## CF6OS2 (P1)
r2SCAN+D3 results
enthalpy of formation: -1.50 eV per atom

## Ag2PSe3 (P312)
HSE06 results
calculated electronic band gap: 1.21 eV

## VCrSb4 (P4/nbm)
r2SCAN results
shear modulus: 19.5 GPa
Young modulus: 52 GPa

## AgIO4 (I-42m)
HSE06 results
calculated electronic band gap: 1.67 eV
experiment: AgIO4 (I41/a): optical gap 1.69 eV (powder, direct, UV-vis diffuse reflectance)

## Li2PRb (Pmmn)
LAK results
volumetric mass density: 2.35 g/cm3
energy relative to competing phases: -17 meV/atom

## Cs2GaH3 (Cmcm)
HSEsol results
volume: 25.1 Å³/atom

## Li2BeF4 (Pbam)
r2SCAN results
volumetric mass density: 2.93 g/cm3
energy relative to competing phases: 141 meV/atom
E_coh: 4.69 eV per atom

## HgS4SnTl2 (I-42m)
r2SCAN results
calculated Eg (direct): 1.34 eV